At the r2SCAN with HSE06 band edges level, luzonite-type Ga$_{0.75}$Al$_{0.25}$As shows a Fermi-level limit for hole doping measured upward from the top of the valence band of -0.59 eV and an n-type Fermi-level limit below the conduction band edge of -0.22 eV.

At the r2SCAN+rVV10 with HSE06 band edges level, wurtzite InP in P6$_3$mc shows a Fermi-level limit for hole doping measured upward from the top of the valence band of -0.54 eV and an n-type Fermi-level limit below the conduction band edge of -0.74 eV.

At the r2SCAN+rVV10 with HSE06 band edges level, orthorhombic V$_2$O$_5$ in Pmmn shows a Fermi-level limit for hole doping measured upward from the top of the valence band of 1.99 eV and an n-type Fermi-level limit below the conduction band edge of -0.29 eV.

According to r2SCAN+rVV10 with HSE06 band edges, trigonal Mg$_2$Al$_2$S$_5$ (magnesium aluminum sulfide) in P$\bar{3}$m1 has a Fermi-level limit for hole doping measured upward from the top of the valence band of 0.95 eV and an n-type Fermi-level limit below the conduction band edge of 0.74 eV.

At the r2SCAN with HSE06 band edges level, KCaF3 in Pnma (remark: only lower bounds) shows a Fermi-level limit for hole doping measured upward from the top of the valence band of 0.94 eV and an n-type Fermi-level limit below the conduction band edge of 0.54 eV.

According to r2SCAN with HSE06 band edges, trigonal BaSb$_2$O$_6$ in P$\bar{3}$1m (remark: only lower bounds) has a Fermi-level limit for hole doping measured upward from the top of the valence band of 1.17 eV and an n-type Fermi-level limit below the conduction band edge of -0.79 eV.

According to r2SCAN+rVV10 with HSE06 band edges, hexagonal Rb$_2$S$_2$ (rubidium sulfide) in P$\bar{6}$2m (remark: only lower bounds) has a Fermi-level limit for hole doping measured upward from the top of the valence band of -0.35 eV.

According to r2SCAN with HSE06 band edges, monoclinic Cu$_2$MgSiTeSe$_3$ in Cm has a Fermi-level limit for hole doping measured upward from the top of the valence band of -0.14 eV and an n-type Fermi-level limit below the conduction band edge of 1.19 eV.

According to r2SCAN with HSE06 band edges, orthorhombic Li$_2$(OH)I in Pnma (remark: only lower bounds) has a Fermi-level limit for hole doping measured upward from the top of the valence band of 0.67 eV and an n-type Fermi-level limit below the conduction band edge of 1.69 eV.

At the r2SCAN with HSE06 band edges level, CsNO2 in P3121 (remark: only lower bounds) shows a Fermi-level limit for hole doping measured upward from the top of the valence band of 2.86 eV and an n-type Fermi-level limit below the conduction band edge of 0.05 eV.

At the r2SCAN+rVV10 with HSE06 band edges level, monoclinic CdSnSbP in Cc shows a Fermi-level limit for hole doping measured upward from the top of the valence band of -0.09 eV and an n-type Fermi-level limit below the conduction band edge of -0.29 eV.

At the r2SCAN with HSE06 band edges level, monoclinic Sr$_2$Hf$_3$O$_8$ (strontium hafnium oxide) in C2/m (remark: only lower bounds) shows a Fermi-level limit for hole doping measured upward from the top of the valence band of 1.46 eV and an n-type Fermi-level limit below the conduction band edge of -0.01 eV.

At the r2SCAN with HSE06 band edges level, monoclinic Cs$_5$BiMo$_4$O$_{16}$ (cesium bismuth molybdenum oxide) in C2/c shows a Fermi-level limit for hole doping measured upward from the top of the valence band of 1.63 eV and an n-type Fermi-level limit below the conduction band edge of 1.48 eV.

At the r2SCAN+rVV10 with HSE06 band edges level, monoclinic Na$_3$Tm$_2$InSe$_6$ (sodium thulium indium selenide) in C2/m shows a Fermi-level limit for hole doping measured upward from the top of the valence band of 0.27 eV and an n-type Fermi-level limit below the conduction band edge of 0.35 eV.

According to r2SCAN with HSE06 band edges, CuHg2InS4 in Pmn21 has a Fermi-level limit for hole doping measured upward from the top of the valence band of 0.46 eV and an n-type Fermi-level limit below the conduction band edge of -0.23 eV.

According to r2SCAN with HSE06 band edges, HfTiO4 in P-1 (remark: only lower bounds) has a Fermi-level limit for hole doping measured upward from the top of the valence band of 1.40 eV.

According to r2SCAN with HSE06 band edges, Be2C in Fm-3m has a Fermi-level limit for hole doping measured upward from the top of the valence band of -0.83 eV and an n-type Fermi-level limit below the conduction band edge of 0.34 eV.

According to r2SCAN with HSE06 band edges, olivine-type MgAl$_2$S$_4$ has a Fermi-level limit for hole doping measured upward from the top of the valence band of 0.89 eV and an n-type Fermi-level limit below the conduction band edge of 0.82 eV.

At the r2SCAN with HSE06 band edges level, rock-salt CdO shows a Fermi-level limit for hole doping measured upward from the top of the valence band of 0.51 eV and an n-type Fermi-level limit below the conduction band edge of -2.25 eV.

At the r2SCAN with HSE06 band edges level, monazite-type BiPO$_4$ shows a Fermi-level limit for hole doping measured upward from the top of the valence band of 1.56 eV.

At the r2SCAN with HSE06 band edges level, orthorhombic CuInZrSe$_3$ (copper indium zirconium selenide) in Cmcm (remark: only lower bounds) shows a Fermi-level limit for hole doping measured upward from the top of the valence band of -0.13 eV and an n-type Fermi-level limit below the conduction band edge of 0.30 eV.

According to r2SCAN with HSE06 band edges, monoclinic Ge(TeO$_3$)$_2$ in P2$_1$/c has a Fermi-level limit for hole doping measured upward from the top of the valence band of 1.78 eV and an n-type Fermi-level limit below the conduction band edge of 0.97 eV.

At the r2SCAN+rVV10 with HSE06 band edges level, orthorhombic Bi$_3$B$_5$O$_{12}$ in Pnma shows a Fermi-level limit for hole doping measured upward from the top of the valence band of 1.11 eV and an n-type Fermi-level limit below the conduction band edge of 1.86 eV.

At the r2SCAN with HSE06 band edges level, chalcopyrite MgGeP$_2$ shows a Fermi-level limit for hole doping measured upward from the top of the valence band of 0.38 eV and an n-type Fermi-level limit below the conduction band edge of 0.18 eV.

At the r2SCAN with HSE06 band edges level, orthorhombic BaSr$_2$O$_3$ (barium strontium oxide) in Immm (remark: only lower bounds) shows a Fermi-level limit for hole doping measured upward from the top of the valence band of 0.06 eV and an n-type Fermi-level limit below the conduction band edge of -0.37 eV.

According to r2SCAN with HSE06 band edges, PdSeO4 in C2/c has a Fermi-level limit for hole doping measured upward from the top of the valence band of -0.38 eV and an n-type Fermi-level limit below the conduction band edge of 0.85 eV.

At the r2SCAN+rVV10 with HSE06 band edges level, monoclinic VOF$_3$ in P2$_1$/c (remark: only lower bounds) shows a Fermi-level limit for hole doping measured upward from the top of the valence band of 2.70 eV.

At the r2SCAN+rVV10 with HSE06 band edges level, orthorhombic ordered MgSe$_{0.75}$S$_{0.25}$ in Pmn2$_1$ shows a Fermi-level limit for hole doping measured upward from the top of the valence band of 0.39 eV and an n-type Fermi-level limit below the conduction band edge of -0.58 eV.

According to r2SCAN with HSE06 band edges, orthorhombic Rb$_2$ZnH$_4$ (rubidium zinc hydride) in Pnma has a Fermi-level limit for hole doping measured upward from the top of the valence band of 2.93 eV and an n-type Fermi-level limit below the conduction band edge of 0.56 eV.

According to r2SCAN with HSE06 band edges, YGG (Y$_3$Ga$_5$O$_{12}$) has a Fermi-level limit for hole doping measured upward from the top of the valence band of 0.99 eV and an n-type Fermi-level limit below the conduction band edge of 0.06 eV.

At the r2SCAN with HSE06 band edges level, trigonal Ca$_3$Cu$_2$Zn$_2$As$_4$ (calcium copper zinc arsenide) in P$\bar{3}$m1 shows a Fermi-level limit for hole doping measured upward from the top of the valence band of -0.90 eV and an n-type Fermi-level limit below the conduction band edge of 0.54 eV.

According to r2SCAN with HSE06 band edges, wolframite-type MgMoO4 in P2/c (remark: only lower bounds) has a Fermi-level limit for hole doping measured upward from the top of the valence band of 1.65 eV and an n-type Fermi-level limit below the conduction band edge of -0.27 eV.